{"compound": "lone Ru adatom on 1.5% biaxially compressed Cu(110)", "method": "transition-state theory on PBEsol with r²SCAN+rVV10's prefactor", "remark": "not checked against measurements; the prefactor is assumed, and may be tenfold off", "surface-diffusion hop rate per path, lowest-barrier direction, 25 °C [s⁻¹]": 1.1e+08, "surface-diffusion hop rate per path, lowest-barrier direction, 100 °C [s⁻¹]": 9.3e+08, "surface-diffusion hop rate per path, lowest-barrier direction, 250 °C [s⁻¹]": 1.1e+10, "surface-diffusion hop rate per path, lowest-barrier direction, 400 °C [s⁻¹]": 4.3e+10}